Calculated properties

indium gallium zinc oxide in R3m, substitutional Cr impurity at the Zn site, chemical potentials referenced to the elemental phases / r2SCAN with HSE06 band edges (remark: not checked against measurements) / defect formation enthalpy with the Fermi energy at midgap: -2.55 eV / defect charge state q (EF at midgap): 2 e
splitting of surface-bound PH into adsorbed hydrogen and phosphorus atoms on Co/Si-terminated CoSi(100) / r2SCAN+rVV10//rev-vdW-DF2 (remark: not checked against measurements; the slab's lower magnetic state isn't used) / surface reaction energy ΔE, each adsorbate in its own cell: -0.07 eV
substrate-free HfO₂ film 6 cation layers thick, cut parallel to the (001) plane of the monoclinic P21/c crystal, surface cell: 2 × 1, adsorbates: none / r2SCAN+rVV10 (remark: not checked against measurements) / ⟨d_bond⟩ in cation layer 1 from the surface (both faces averaged): 2.054 Å / ⟨d_bond⟩ in cation layer 2 from the surface (both faces averaged): 2.114 Å / ⟨d_bond⟩ in cation layer 3 from the surface (both faces averaged): 2.121 Å
α-quartz silica in P3₂21, substitutional C impurity at the O site adjacent to a substitutional C impurity at the O site, charge +1, spin 1/2, about C1 symmetry, nucleus: Si with 2 O at 1.57 Å and 2 C at 1.82 to 1.87 Å, 1.87 Å from the atom with the most spin / r2SCAN on HSE06 geometries (remark: this charge is never the stable one) / net unpaired spin inside the atomic Voronoi polyhedron: 0.214 electrons
aqueous-phase breaking of the Si-Cl bond of SiCl₃-Cl by the F⁻ ion, 3 additional explicit water molecules, 1 M etchant, associative mechanism / DLPNO-CCSD(T)/CBS//B3LYP-D4 plus ωB97M-V/SMD solvation (remark: this method missed its lab check; in ωB97M-V/SMD it lies below a neighboring minimum, so is no barrier from that side) / Gibbs free energy change at 25 °C from the separated reactants to transition state 1 (Si-F bond-forming step): 44.0 kJ mol⁻¹
pristine C54 TiSi₂(001), surface Ti atom (bonded to 8 Si, and to F of the adsorbate; 2.1 Å below the adsorbate-free surface's top heavy atom) beside intact adsorbed MoF6, at a coverage of 0.64/nm² / r2SCAN ΔSCF on r2SCAN+rVV10 geometries (remark: its lab check passed, but had no case like this; the thin slab distorts; the surface is metastable, as it has a lower form; partly dissociated, with a bond stretched by over 18%; at best metastable, as a reacted form is lower; a bond of the surface opens) / ΔEB(Ti 2p3/2) relative to the substrate line: 0.60 eV / Ti 2p3/2 core-level shift excluding final-state screening, relative to the same line of the substrate: 0.91 eV / core-hole screening contribution to the Ti 2p3/2 BE shift relative to the substrate signal: -0.31 eV
unsupported (001) nanosheet comprising 6 cationic layers of orthorhombic Pca21-ZrO₂, [001] polar axis, oxygen replaced with nitrogen on the positive face and with fluorine on the negative, 1 per face per 27 Å² cell / PBEsol on r2SCAN+rVV10 geometries (remark: not checked against measurements) / specific surface energy (mean of both faces, relative to the crystal and free HF and NH3 and H2O at 0 K): 2.0 J m-2 / energy relative to the bulk monoclinic (P21/c) phase and free HF and NH3 and H2O at 0 K: 608.0 meV per cation / relative energy of the parent bulk polymorph, referenced to bulk monoclinic P21/c: 52.3 meV per cation / vacuum level difference between the polar faces (positive minus negative): 0.41 eV
outward diffusion of H at the Cu(111) surface, the most weakly bound atom of an adsorbed layer of 9.9 H atoms/nm² (5 per cell), with the others left on the surface, from its most stable site up to 2.15 Å deep to that on the surface / rev-vdW-DF2 (remark: not checked against measurements; the saddle leads to a state with another adatom moved) / energy barrier for the entire pathway, neglecting zero-point vibrational energy: 0.21 eV / zero-point vibrational energy (ZPVE) correction to the barrier height: 0.06 eV / pre-exponential factor at 300 °C: 7e+12 s⁻¹
gaseous RhCl2, name: rhodium dichloride / ωB97M-V//ωB97X-D3(BJ) (remark: not checked against measurements) / vertical ionization energy: 10.41 eV / vertical EA: 3.23 eV / adiabatic electron affinity: 3.38 eV / negative-ion vertical detachment energy: 3.51 eV
an extra Ru atom in amorphous Ti42Si8N50, relaxed from the largest voids, mean over sites / r2SCAN (remark: a learned potential made the glass) / Bader charge of Ru at its equilibrium site: -0.05 e / Bader atomic volume of Ru in the relaxed resting position: 18.0 Å³ / Ru magmom, relaxed site: 0.0 μ_B / nearest-neighbor distance of Ru in the relaxed structure: 2.04 Å
c-indium oxide, interstitial F atom adjacent to an interstitial H atom, charge 0, C1 symmetry, local vibrational mode: the 2nd highest of 6, a bend or wag of H across its bond to O / RPBE at r2SCAN's lattice / harmonic frequency ω: 950 1/cm
gaseous TiMeCl⁻, doublet, anion of: chloro(methyl)titanium / ωB97M-V//ωB97X-D3(BJ) (remark: a ground state's spin is unsure) / ΔEel(doublet → quartet): 0.20 eV
osmium in P6₃/mmc, free-standing 0.86 nm thick (0001) film, conduction along [11-20] at 300 K, 4 atomic planes thick / PBEsol + non-self-consistent spin-orbit coupling on rescaled r2SCAN geometries (remark: not checked against measurements) / conductance per unit width in the ballistic limit: 15.9 G₀/nm / ballistic Landauer conductance per cross-sectional area G/A: 1.43 ×10¹⁵ S/m² / ballistic conductance per unit area normalised by its bulk value: 1.27 / relative conductivity σ/σ_bulk (constant-τ approximation, same τ for both): 1.06
dissociation of adsorbed RuH(PF₃) into adsorbed RuH and PF₃ on the Al-terminated RuAl(100) surface / RPBE//rev-vdW-DF2 / barrier height from the adsorbed reactant to the transition state: 1.75 eV
Σ17 (530)/[001] symmetric tilt GB in B1-MgO / r2SCAN (remark: from thin grains and few k-points, so it can be tenths of an eV off; a lower structure may exist) / highest occupied level relative to the bulk valence band maximum: 0.02 eV / lowest empty level relative to the bulk CBM: -1.70 eV
the reaction BHN(C(CH3)(NCH3))(CH3)* → Me-amd* + BH* on Ru(10-15), Me-amd: N,N'-dimethylacetamidinate / harmonic transition-state theory on optB88-vdW//rev-vdW-DF2 (remark: the same calculation in rev-vdW-DF2 missed its lab check on barriers; a bond is so stretched that an adsorbate may be little more than its pieces; the barrier may be far too high, as the path may not begin at the reactant's lowest pose) / log10(kf/s⁻¹) at 200 °C: 6.4 / log10(kf/s⁻¹) at 300 °C: 7.5 / log10(kf/s⁻¹) at 400 °C: 8.2
clean Mo(110), C atom (in CO; bonded to O, and to 3 Mo of the surface) of reacted COS (split into CO (on Mo) and S (on Mo)), at a coverage of 0.89/nm² / PBEsol ΔSCF on r2SCAN+rVV10 geometries (remark: not checked against measurements; other products may be lower) / ΔBE(C 1s) vs. C bonded to O and S in COS(g), bare-surface work function added: -5.57 eV
rocksalt-structured SrO/BaO superlattice with (110) interfaces, alternating 1 and 1 cation layers, zero stress, space group P4mm, pseudocubic axes with a ≤ b / PBEsol (remark: not checked against measurements) / lattice parameter a: 5.303 Å / b-axis lattice constant: 5.303 Å / unit cell parameter c: 5.391 Å / Vf.u.: 37.90 Å³
alpha-Al2O3 in R-3c, Ta on Al's site, charge +2, no free-carrier scattering, 1e20 defects/cm³ / PBEsol (partly with r2SCAN force constants) + T-matrix and Boltzmann transport (remark: the same calculation in r2SCAN missed its lab check on dopants that give free carriers; the defect's scattering is probably a little low) / mode-averaged phonon-defect scattering rate at ν = 2 THz: 6.8 ns⁻¹ / mode-averaged phonon-defect scattering rate at ν = 3 THz: 260 ns⁻¹ / mode-averaged phonon-defect scattering rate at ν = 4 THz: 290 ns⁻¹ / mode-averaged phonon-defect scattering rate at ν = 6 THz: 100 ns⁻¹ / mode-averaged phonon-defect scattering rate at ν = 8 THz: 140 ns⁻¹ / mode-averaged phonon-defect scattering rate at ν = 12 THz: 180 ns⁻¹
TiCl₄ on dimer-reconstructed diamond(100) (2×1) with a single H on each dimer atom, molecular adsorption, coverage 0.99 nm⁻² / RPBE-D3//r2SCAN+rVV10 (remark: not checked against measurements; the gap nearly closes, so it's sensitive to the cell and method) / ΔE_ads (negative means binding): -0.38 eV
gaseous PFCl2, name: dichlorofluorophosphine / B2GP-PLYP-D3(BJ)//ωB97X-D3(BJ) (remark: not checked against measurements) / adiabatic ionisation potential (AIP): 10.06 eV / adiabatic electron affinity: 1.14 eV / negative-ion vertical detachment energy: 3.59 eV
short-circuited Rh/o-Hf₀.₅Zr₀.₅O₂/Rh heterostructure (polar Pca2_1 phase, all layers (111)-oriented), 6 cation planes thick, ordered alloy, fcc Rh strained to fit the film, abrupt single-domain model, polarization counted from cubic fluorite, polarized from bottom to top, with one O vacancy just above cation plane 5 from the bottom (by its place in the cubic fluorite), on a site that is threefold in the bulk, one per 45 Å², neutral cell / RPBE on r2SCAN+rVV10 geometries (remark: not checked against measurements; the defect is spread over several sites) / uncorrected vacancy formation energy referenced to O₂ at 0 K: 4.09 eV
the reaction Ti(NH2)Br4* → Ti(NH)Br4* + H* on N/Ti-terminated TiN(100) / harmonic transition-state theory on optB88-vdW//rev-vdW-DF2 (remark: the same calculation in rev-vdW-DF2 missed its lab check on barriers) / log10(kf/s⁻¹) at 200 °C: 0.2 / log10(kf/s⁻¹) at 300 °C: 2.4 / log10(kf/s⁻¹) at 400 °C: 3.9 / base-10 logarithm of the per-site reverse rate constant in s⁻¹ at 300 °C and unit coverages: 6.9
4H-silicon carbide in P6₃mc, substitutional Co impurity at the Si site, 4H polytype, charge 0, spin 1/2, on the hexagonal site of Si, about Cs symmetry, nucleus: C with 3 Si at 1.88 to 1.90 Å and 1 Co at 1.93 Å, 1.93 Å from the atom with the most spin / r2SCAN on HSE06 geometries (remark: may be spin-contaminated) / net unpaired spin inside the atomic Voronoi polyhedron: -0.033 electrons
amorphous Ga₂O₃ (a-Ga₂O₃), O atom (bonded to 4 Ga at 1.91 to 2.24 Å), undefected host, quenched structure no. 4 / HSE06 on r2SCAN geometries (remark: such values missed their lab check; a learned potential made the glass) / ¹⁷O quadrupolar coupling constant C_Q: 1.12 MHz
pristine AlN (10-10) facet, Cl atom (in AlCl2; bonded to Al, and to Al of the surface) of reacted AlCl3 (split into AlCl2 (on Al and N) and Cl (on Al)), at a coverage of 1.08/nm² / PBEsol ΔSCF on r2SCAN+rVV10 geometries (remark: not checked against measurements; other products may be lower) / Cl 2p3/2 BE shift (reference: Cl attached to Al in AlCl₃ vapor): -1.31 eV
I-atom loss on electron ionization of gaseous SnHI₂ (products: SnHI⁺ + I + 2 e⁻) / r2SCAN-D4//ωB97X-D3(BJ) (remark: not checked against measurements) / thermochemical threshold at 0 K: 10.10 eV
an isolated pair of neutral Se and Re atoms, lowest electronic state found, spin-unrestricted / scalar-relativistic r2SCAN / spin-squared expectation value ⟨S²⟩ at 0.35 Å: 0.76 / spin-squared expectation value ⟨S²⟩ at 0.4 Å: 3.75 / spin-squared expectation value ⟨S²⟩ at 0.45 Å: 3.75 / spin-squared expectation value ⟨S²⟩ at 0.5 Å: 0.77 / spin-squared expectation value ⟨S²⟩ at 0.6 Å: 0.76 / spin-squared expectation value ⟨S²⟩ at 0.7 Å: 0.76
the aqueous cleavage of the Si-Si bond of SiH3-SiH3 (a cluster model of silicon) by F⁻ with NH4⁺, 3 further explicit waters, etchant at 1 mol/L, its parts already together, an alternative to the lowest path found, associative path / ωB97M-V/C-PCM//B3LYP-D4 (remark: this method missed its lab check; rough, as a constrained structure stands in for a saddle) / Gibbs free energy barrier at 25 °C (largest rise from the reactants or any preceding minimum): 97.3 kJ mol⁻¹
gas-phase dissociation Ru(allyl)2(cod)⁺ → Ru(allyl)(cod)⁺ + allyl, cod: 1,5-cyclooctadiene / ωB97M-V//ωB97X-D3(BJ) (remark: not checked against measurements) / ΔE of dissociation at 0 K: 1.86 eV
V_O + H near the interface of a-HfO₂ on a-InGa₃Zn₂O₈, a-InGa₃Zn₂O₈ side of interface 2, d = 0.7 Å / HSE06 (remark: one site in one model; a lower structure may be missing; the passivant doesn't stay bonded at the defect; a nearby site is lower; a lower state of another sort isn't counted; includes a wider rearrangement of the stack; its depth differs with its charge; not checked against measurements) / H binding energy relative to interstitial H 4.9 Å into a-InGa₃Zn₂O₈, positive if bound, EF at the VBM of a-InGa₃Zn₂O₈: -0.64 eV / Eb(H) referenced to H interstitial 4.9 Å inside a-InGa₃Zn₂O₈, bound > 0, EF = midgap of a-InGa₃Zn₂O₈: -0.64 eV / E_bind (> 0 if bound) relative to interstitial H 4.9 Å into amorphous InGa₃Zn₂O₈, EF at CBM (a-InGa₃Zn₂O₈): -0.64 eV
the aqueous oxidation of the Ge-Si bond of Ge(OSiH3)2(SiH3)-SiH3 (a cluster model of SiGe under its native oxide) by peracetic acid, 3 further explicit waters, etchant at 1 mol/L, multistep oxidation / ωB97M-V/SMD//B3LYP-D4 (remark: this method missed its lab check; the change with temperature is unreliable; ωB97M-V's barriers for Ge and SiGe are far above those from measured etch rates) / Gibbs free energy barrier at 80 °C (largest rise from the reactants or any preceding minimum): 94.1 kJ mol⁻¹ / log₁₀(k_TST/s⁻¹) per bond (80 °C, [etchant] = 1 M): -1.0